Computed values

According to optB88-vdW//rev-vdW-DF2, the loss of one H atom from adsorbed HCOOH to the Mo(110) surface, leaving HCOO* and H*, at a bromine precoverage of 5.3 atoms per nm² (slab cell with a surface area of 1.12 nm²) (remark: the same calculation in rev-vdW-DF2 missed its lab check on clean surfaces' barriers; the layer rearranges into a higher form than its reference, and a lower one may exist; any barrier to entering the layer is left out) has an energy of the transition state relative to the gas-phase reactant of -0.58 eV. At the RPBE//rev-vdW-DF2 level, the reaction N2H4* → 2 NH2* on Ru(0001) precovered with 5.9 NH per nm² (1.02 nm² cell) (remark: any barrier to entering the layer is left out) shows an energy of the transition state relative to the gas-phase reactant of 0.02 eV.